Task: estimate the HISS result for CaPtAl4 [Cmcm].
Answer: calculated E$_{gap}$ 0.00 eV

Task: estimate the r2SCAN meta-GGA result for a neutral vacancy on the barium sublattice (V$_\text{Ba}$) (next to 2 Pt and 1 Rh) in rhombohedral Ba$_{8}$RhPt$_{3}$ [R$\bar{3}$m] (24-atom supercell).
Answer: average DOS within approximately ±0.4 eV of the Fermi level 0.620 states/eV per atom

In the lab, ZnO (P63mc) shows an ionisation energy of 8 eV (approximate).
Q: What does r²SCAN-L give for a (100) slab of orthorhombic ZnO [Pnma] (19.8 Å thick)?
A: The ionization potential (IP) is 5.72 eV.

Q: What does HSE06 hybrid DFT give for a (11$\bar{2}$0) slab of rhombohedral ordered Ba$_{0.8}$Ca$_{0.2}$Te [R$\bar{3}$m] (4.8 Å thick)?
A: The calculated minimum direct energy gap is 3.114 eV.

As measured, CaZrO3 (Pnma) has a formation enthalpy of -3.6625 eV/atom (298 K).
Task: estimate the DFT (PBEsol) result for rhombohedral CaZrO$_{3}$ [R3c].
Answer: E$_{f}$ -3.41 eV per atom

Task: estimate the r2SCAN meta-GGA result for Sr2IrNiGa4 [Pm].
Answer: average DOS within approximately ±0.4 eV of the Fermi level 0.451 states/eV per atom

Q: What does HSE06 hybrid DFT give for a (010) slab of orthorhombic ordered In$_{0.5}$Ga$_{0.5}$P [Pmc2$_{1}$] (13.9 Å thick)?
A: The avg. NN distance r$_{NN}$ is 2.416 Å, the distance between the top and bottom atomic planes of the slab is 11.92 Å and the minimum nearest-neighbour distance is 2.385 Å.

Task: estimate the rev-vdW-DF2 result for a (11$\bar{2}$0) slab of rhombohedral Ge$_{6}$SiC [R3m] (5.7 Å thick) (remark: doubtful: it includes the strain energy of another functional's geometry).
Answer: surface energy γ 0.77 J/m²

Task: estimate the MS1 result for a neutral nickel-on-vanadium antisite (Ni$_\text{V}$) in rhombohedral Zr$_{2}$VNi$_{3}$ [R$\bar{3}$m] (vs. pure elements, 24 atoms/cell) (remark: doubtful: it includes the strain energy of another functional's geometry).
Answer: E$_{f}$ -0.76 eV

Q: What does DFT (PBEsol) give for Cd3Zn2S2Te3 [R3m]?
A: The B$_{0}$ is 49 GPa.

Task: estimate the r2SCAN meta-GGA result for a neutral Sr-on-Ba antisite in BaSr2Mg [C2/m] (32-atom cell).
Answer: average DOS within approximately ±0.4 eV of the Fermi level 1.104 states/eV per atom

Q: What does r2SCAN meta-GGA give for Ba2SrIn2As4 [C2/m]?
A: The volume is 30.4 Å³ per atom.